r2SCAN predicts that Hg4STe3 (P3m1, trigonal) has an isotropic shear modulus μ (Hill approximation) of 12.20 GPa, a modulus of elasticity (Hill average) of 33.45 GPa, a C11 of 59.32 GPa, a C12 of 38.48 GPa, a C13 of 29.89 GPa and a C33 of 75.33 GPa. SevenNet-l3i5 (machine-learned potential) gives Cd2AlO4 (I4/mmm, tetragonal) a lowest zone-center optical phonon frequency (negative if imaginary) of -83.33 1/cm. PBEsol predicts that NiCu4In3 (P3m1, trigonal) has a formation enthalpy of 0.3 eV/atom. HISS gives MnGa4 (Im-3m, cubic) (+1.5% shear deformation between [110] and [001]) (remark: not the ground state; doubtful) an energy relative to the unstrained structure of 0.526 meV per atom and a τ of 0.588 GPa.